Simulation summary

crystal & symmetry & system & functional & remark & result \\
\hline
Ru2Cu3 & I4/mmm & - & rev-vdW-DF2 & - & density of electronic states g(E) within roughly 0.2 eV on either side of the Fermi level 1.101 states/eV per atom \\
Pt$_3$Ta & P4/mmm & - & PBEsol & - & density of electronic states g(E) within roughly 0.2 eV on either side of the Fermi level 0.771 states/eV per atom; average Fermi velocity 5.478 10⁵ m/s; G$_{Hill}$ 100.8 GPa; VRH Young's modulus 268.9 GPa; elastic stiffness coefficient c$_{11}$ 435.7 GPa; elastic stiffness coefficient c$_{12}$ 154.5 GPa \\
GeSi$_2$Sn & P3m1 & -3% biaxial strain in the (10-10) plane & WC & - & density of electronic states g(E) within roughly 0.2 eV on either side of the Fermi level 0.158 states/eV per atom; average Fermi velocity 4.384 10⁵ m/s; strain energy per atom 20.14 meV atom⁻¹; average in-plane stress (tensile positive) -4.473 GPa \\
Pt4NbV3 & I4/mmm & on the lattice of Co4NbV3 & r²SCAN & - & density of electronic states g(E) within roughly 0.2 eV on either side of the Fermi level 0.613 states/eV per atom \\
InMg$_3$N$_3$ & P4/mmm & - & PBEsol & - & density of electronic states g(E) within roughly 0.2 eV on either side of the Fermi level 0.396 states/eV per atom; G$_{Hill}$ 51.96 GPa; VRH Young's modulus 134.1 GPa; elastic stiffness coefficient c$_{11}$ 181.0 GPa; elastic stiffness coefficient c$_{12}$ 74.52 GPa; elastic stiffness coefficient c$_{13}$ 49.72 GPa \\
AlFeNiTi & F$\bar{4}$3m & - & r²SCAN+rVV10 & - & density of electronic states g(E) within roughly 0.2 eV on either side of the Fermi level 0.351 states/eV per atom; average Fermi velocity 3.790 10⁵ m/s; degree of spin polarisation around E$_F$ 90.55 %; maximum site-projected spin moment 1.171 μB \\
AlMn$_3$V$_2$ & Cmmm & +0.8% uniaxial strain along [100] & PBEsol & doubtful & density of electronic states g(E) within roughly 0.2 eV on either side of the Fermi level 0.620 states/eV per atom; degree of spin polarisation around E$_F$ -73.01 %; maximum site-projected spin moment 1.014 μB; strain energy per atom 0.752 meV atom⁻¹; uniaxial stress σ (positive in tension) 2.489 GPa \\
Cu$_3$W$_2$Zn & P4/mmm & on the lattice of W2Ir3Zn & HSE06 & - & density of electronic states g(E) within roughly 0.2 eV on either side of the Fermi level 0.341 states/eV per atom \\
MgAuPd2 & P4/mmm & - & r²SCAN & - & density of electronic states g(E) within roughly 0.2 eV on either side of the Fermi level 0.455 states/eV per atom; average Fermi velocity 5.860 10⁵ m/s \\
Al$_4$Co$_3$Ru & P4/mmm & - & vdW-DF2 & - & density of electronic states g(E) within roughly 0.2 eV on either side of the Fermi level 0.449 states/eV per atom \\
Sc5Co4Ni & P4/mmm & +0.8% uniaxial strain along [100] & HSE06 & doubtful: the cells may be in different spin or electronic states, so their differences needn't come from the stated change & density of electronic states g(E) within roughly 0.2 eV on either side of the Fermi level 0.350 states/eV per atom; degree of spin polarisation around E$_F$ 8.12 %; maximum site-projected spin moment 1.498 μB; strain energy per atom 1.675 meV atom⁻¹ \\
InMg$_2$Rh$_4$Ti & P4/mmm & - & rVV10 & doubtful: the average over energy may be far from the value at the Fermi level itself, and can even change the other way & density of electronic states g(E) within roughly 0.2 eV on either side of the Fermi level 0.256 states/eV per atom \\